r²SCAN-D4//ωB97X-D3(BJ) gives the gas-phase dissociative ionization e⁻ + SnCl(NMe2) → Sn(NMe2)⁺ + Cl + 2 e⁻ (remark: not checked against measurements) a thermochemical onset at 0 K of 10.56 eV.

r²SCAN-D4//ωB97X-D3(BJ) predicts that Cl-atom loss on electron ionization of gaseous SnCl$_{2}$I$_{2}$ (products: SnClI$_{2}$⁺ + Cl + 2 e⁻) (remark: not checked against measurements) has a thermochemical onset at 0 K of 11.39 eV.

PBE0-D3(BJ)//ωB97X-D3(BJ) gives the gas-phase dissociative electron attachment e⁻ + AlMe2(SH) → AlMe2 + SH⁻ (remark: not checked against measurements) a thermochemical onset at 0 K of 1.90 eV.

CCSD(T)//ωB97X-D3(BJ) gives the Si(OH)$_{2}$⁺ + OH⁻ channel in the electron-impact ion-pair dissociation of gas-phase Si(OH)$_{3}$ (remark: not checked against measurements) a thermochemical onset at 0 K of 10.75 eV.

ωB97M-V//ωB97X-D3(BJ) predicts that the EI fragmentation of gaseous In(O$_{2}$CH) to In⁺ (In(O$_{2}$CH) + e⁻ → In⁺ + O$_{2}$CH + 2e⁻) (remark: not checked against measurements) has a thermochemical onset at 0 K of 10.27 eV.

r²SCAN-D4//ωB97X-D3(BJ) predicts that the gas-phase dissociative electron attachment e⁻ + GaH2(OtBu) → GaH(OtBu) + H⁻ (remark: not checked against measurements) has a thermochemical onset at 0 K of 2.52 eV.

ωB97M-V//ωB97X-D3(BJ) predicts that the gas-phase ion-pair formation e⁻ + Sn(CH2SiMe3)Cl3 → SnCl3⁻ + CH2SiMe3⁺ (rearranged) + e⁻ (remark: not checked against measurements) has a thermochemical onset at 0 K of 5.29 eV.

B2GP-PLYP-D3(BJ)//ωB97X-D3(BJ) predicts that the gas-phase dissociative electron attachment e⁻ + SiF(OMe)2 → SiF(OMe)⁻ + OCH3 (remark: not checked against measurements) has a thermochemical onset at 0 K of 2.92 eV.